crystal; space group; theory; result
K₂BaInAs₂; Pmc2₁; r²SCAN+rVV10; "In 5p electron count per atom (filled states) 2.0; As 4s electron count per atom (filled states) 1.7; occupied As 4s band centre relative to EF -10.30 eV; As 4p electron count per atom (filled states) 4.4; occupied As 4p band centre relative to EF -2.07 eV"
(C₂H₅N₄)(NO₃); Cc; r²SCAN+rVV10; "N 2p electron count per atom (filled states) 3.1; DOS-weighted average of E − E_VBM over occupied N 2p states -5.69 eV"